Computed values

At the DFT-r2SCAN level, $\mathrm{H_{i}}$ in NaTi$_{2}$N$_{3}$ [P-3m1, no. 164] (remark: may include the filling of a band) shows an E$_{bind}$ (single H interstitial) of -0.81 eV.
According to DFT-HSE06, Ca$_{3}$CdZnAs$_{2}$S$_{2}$ [R-3m, no. 166] has a computed minimum direct band gap of 1.52 eV.
According to r2SCAN+rVV10, SrSc$_{3}$Mg$_{2}$ [P-6m2, no. 187] has a calculated density of 2.73 g cm⁻³, a cohesive energy (E$_{coh}$) of 2.88 eV per atom and an electronic density of states at the Fermi level N(E$_{F}$) of 0.932 per eV per atom.
At the DFT-r2SCAN level, HfSn3F12 [P-1] shows a bulk modulus B$_{0}$ of 13 GPa.
At the DFT-r2SCAN level, PdZr$_{8}$P$_{4}$Se$_{8}$ [R-3m, no. 166] shows a G-modulus of 35 GPa and a Young modulus of 91 GPa.
At the DFT-r2SCAN level, Sm6Ni16AlSi6 [Fm-3m] shows a calculated density of 8.12 g cm⁻³, an energy relative to the most stable decomposition products of 55 meV per atom and an electronic density of states at the Fermi level N(E$_{F}$) of 0.72 per eV per atom.
At the DFT-r2SCAN level, CaNi$_{9}$Al$_{9}$ [R3m, no. 160] shows an E$_{form}$ of -0.60 eV per atom.
According to DFT-r2SCAN, KNaBa$_{7}$Al$_{12}$O$_{24}$Te [R3m, no. 160] has an electronic contribution to the dielectric constant from r2SCAN of 3.67.